## YPt2Zn2 intermetallic (space group P21/m, monoclinic)
r²SCAN results
N(E_F): 0.39 per eV per atom

## ZrNbMo14 intermetallic (space group Cmmm, orthorhombic)
r²SCAN results
mean Zr Bader volume: 13.0 Å3
mean Nb Bader volume: 14.8 Å3
mean Mo Bader volume: 16.4 Å3

## CaTi4O8 (space group C2/m)
r²SCAN+U results
mean Ca Bader volume: 13.1 Å3
mean Ti Bader volume: 7.5 Å3
mean O Bader volume: 15.7 Å3

## Ho3Ir (space group Pnma)
r²SCAN results
formation energy from the elements: -0.7 eV per atom

## strontium titanium oxide (SrTi4O8) (space group C2/m, monoclinic)
r²SCAN+U results
C44: 26.9 GPa
C55: 22.5 GPa
C66: 101 GPa
C15: 2.5 GPa
C25: -5.8 GPa
C35: 2.1 GPa

## barium rhodium palladium germanide (Ba2RhPdGe) (space group P4/nmm, tetragonal)
r²SCAN results
principal EFG component V_zz at the Ge site: -1.10 ×10²¹ V/m²
asymmetry parameter of the electric field gradient at Ge: 0.00
Ge NQCC (absolute value): 5.19 MHz
highest NQR transition frequency for Ge: 0.866 MHz

## zinc manganese fluoride (ZnMn2F6) (space group Pnnm, orthorhombic)
r²SCAN+U results
m_e*: 0.53 m_e

## Tl2ZrS3 (space group P21/m)
r²SCAN+SOC results
spin splitting ΔE_VB: 0.00 meV
valence-band linear Rashba/Dresselhaus spin-splitting coefficient: 0.00 eV Å
energy separation of the spin-split conduction bands: 0.00 meV
conduction band spin splitting parameter α_c: 0.00 eV Å